Calculated properties

formula & case & functional & remark & integrated s spin density within the atom's PAW sphere [electrons] & p-electron spin moment of the atom within its PAW sphere [electrons] & l = 2 spin population in the atom's PAW augmentation sphere [electrons] \\
\hline
a-InGaZnO4 & In atom (neighbours O at 2.05, 2.06, 2.06 and 2.07 Å; H at 1.98 Å; nearest metal Zn at 2.98 Å; 1.98 Å from the defect) at interstitial H (charge 0; as H on metal; nearest metals Zn at 1.6 Å, In at 2.0 Å, Zn at 2.5 Å, Zn at 2.7 Å and Ga at 3.0 Å) & r2SCAN & a learned potential made the glass; the structure isn't a minimum in HSE06; this form is never the stable one in HSE06 & -0.008 & -0.004 & 0.020 \\